{"formula": "Ca5Ga2Al", "sg": "Fmmm", "xc": "hybrid DFT (HSE06)", "density of states N(E) averaged over approximately EF ± 0.4 eV [states/eV per atom]": 0.548}
{"formula": "TaSnPtS6", "sg": "P1, triclinic", "case": "vanadium atom occupying a tantalum lattice site, 1 in 4", "xc": "DFT (r2SCAN)", "remark": "doubtful: the cells may differ in a second way, such as a distortion that only some of them made, so their differences needn't come from the stated change", "density of states N(E) averaged over approximately EF ± 0.4 eV [states/eV per atom]": 0.187}
{"formula": "Ru5Sn7", "sg": "I4mm, tetragonal", "case": "indium atom occupying a tin lattice site (site 3 of 3), 1 in 21", "xc": "DFT (LDA)", "density of states N(E) averaged over approximately EF ± 0.4 eV [states/eV per atom]": 0.713}
{"formula": "Mo2VO6", "sg": "P42/mnm", "xc": "hybrid DFT (HSE06)", "density of states N(E) averaged over approximately EF ± 0.4 eV [states/eV per atom]": 0.119, "degree of spin polarisation around EF [%]": -18.90, "maximum atom-resolved spin moment [μB]": 1.357}